We ran DFT (r2SCAN) on HfTaB4 in Immm, #71 and found that its ΔEf is -0.9 eV atom⁻¹.

We ran DFT (r2SCAN) on Zr2BiP in P63/mmc, #194 and found that its ΔEf is -1.1 eV atom⁻¹.

We ran DFT (r2SCAN) on BaNiSi3 in Cmcm, #63 and found that its ΔEf is -0.4 eV atom⁻¹.

We ran DFT (r2SCAN) on Ti6PdGe in Pm-3 and found that its ΔEf is -0.4 eV atom⁻¹.

When Na2UPu2S6 in C2/m, #12 is calculated with r2SCAN+rVV10, the ΔEf is -1.9 eV atom⁻¹.

When Tl2MnGeSe4 in I-42m, #121 is calculated with r2SCAN+rVV10, the ΔEf is -0.6 eV atom⁻¹.

We ran DFT (r2SCAN) on Ra4La2RuSbO12 in R-3m, #166 and found that its ΔEf is -2.7 eV atom⁻¹.

When HfGa2 in Cmmm, #65 is calculated with DFT (r2SCAN), the ΔEf is -0.5 eV atom⁻¹.

We ran DFT (r2SCAN) on VNiPt in Pmmm and found that its ΔEf is -0.4 eV atom⁻¹.

When RbNaNbCl6 in P-31c, #163 is calculated with r2SCAN+rVV10, the ΔEf is -1.9 eV atom⁻¹.

When Pd2AuF8 in C2/m, #12 is calculated with DFT (r2SCAN), the ΔEf is -1.3 eV atom⁻¹.

We ran DFT (r2SCAN) on WCoPt6 in C2/m, #12 and found that its ΔEf is -0.2 eV atom⁻¹.

We ran DFT (r2SCAN) on AlTa3(PO4)6 in R3, #146 and found that its ΔEf is -2.7 eV atom⁻¹.

When Zr4PdAs in P4/mcc, #124 is calculated with DFT (r2SCAN), the ΔEf is -0.7 eV atom⁻¹.

When PdAu14In in Amm2, #38 is calculated with DFT (r2SCAN), the ΔEf is -0.1 eV atom⁻¹.

We ran DFT (r2SCAN) on Sr2CuAu2 in C2/m and found that its ΔEf is -0.6 eV atom⁻¹.

When BaInSn in P3m1, #156 is calculated with DFT (r2SCAN), the ΔEf is -0.7 eV atom⁻¹.

When Pd6InO8 in Fm-3m, #225 is calculated with DFT (r2SCAN), the ΔEf is -0.8 eV atom⁻¹.

We ran r2SCAN+rVV10 on C4H4BaO6 in P21/c and found that its ΔEf is -1.3 eV atom⁻¹.

We ran DFT (r2SCAN) on FrClO4 in Pnma, #62 and found that its ΔEf is -0.7 eV atom⁻¹.

We ran r2SCAN+rVV10 on CsEuMgSe3 in Cmcm, #63 and found that its ΔEf is -1.7 eV atom⁻¹.

We ran DFT (r2SCAN) on Fe4Ni5Pt3 in P-1, #2 and found that its ΔEf is -0.2 eV atom⁻¹.

When Mn3GeC in I4/mcm, #140 is calculated with DFT (r2SCAN), the ΔEf is -0.1 eV atom⁻¹.

When In3SbTe6 in P21/m, #11 is calculated with r2SCAN+rVV10, the ΔEf is -0.3 eV atom⁻¹.